With r2SCAN meta-GGA, we obtain for trigonal CoPt2Ni3 (P-3m1) a lattice constant a of 2.642 Å, a lattice constant c of 12.46 Å, a density of 13.78 g/cm³, a mean distance to the nearest neighbour of 2.538 Å and a shortest distance between two atoms of 2.441 Å.

Calculations on Mg3Rh3In (R-3m) with r2SCAN meta-GGA yield a lattice constant a of 8.803 Å and a lattice constant c of 5.364 Å.

With r2SCAN meta-GGA, we obtain for a substitutional Sr impurity at the La site (Sr_{La}) in tetragonal Ca3LaPd4 (P4/mmm) (1 of 4 replaced) a lattice constant a of 3.571 Å, a lattice constant c of 14.04 Å, a mean distance from the doped site to its 8 nearest neighbours of 3.212 Å and a change in volume per atom of -0.076 %.

Calculations on Au substituting for Co (12-fold site) in Ti4Co7Ge3Si3 (R3m) (1 in 14) with r2SCAN meta-GGA yield a lattice constant a of 10.70 Å, a lattice constant c of 6.568 Å, a mean distance from the doped site to its 12 nearest neighbours of 2.653 Å and a change in volume per atom of 2.353 %.

With r2SCAN meta-GGA, we obtain for Bi substituting for Fe in Li2FeBr4 (Cmmm) (1 in 4) a lattice constant a of 7.808 Å, a lattice constant b of 11.16 Å, a lattice constant c of 3.866 Å, a mean distance from the doped site to its 6 nearest neighbours of 2.857 Å and a change in volume per atom of 3.507 %.

Calculations on In4PAs2Sb (P-4m2) with r2SCAN meta-GGA yield a lattice constant a of 4.370 Å and a lattice constant c of 12.30 Å.

Calculations on Mg substituting for Bi in BiGaO3 (Pmc21) (1 in 6) with r2SCAN meta-GGA yield a lattice constant a of 3.466 Å, a lattice constant b of 5.883 Å, a lattice constant c of 6.502 Å, a mean distance from the doped site to its 6 nearest neighbours of 2.193 Å and a change in volume per atom of 3.085 %.

With r2SCAN meta-GGA, we obtain for a substitutional P impurity at the O site (P_{O}) (site 1 of 2) in ramsdellite titania (Pnma) (1 of 16 replaced) a lattice constant a of 9.537 Å, a lattice constant b of 2.981 Å, a lattice constant c of 5.066 Å, a mean distance from the doped site to its 3 nearest neighbours of 2.395 Å and a change in volume per atom of 5.793 %.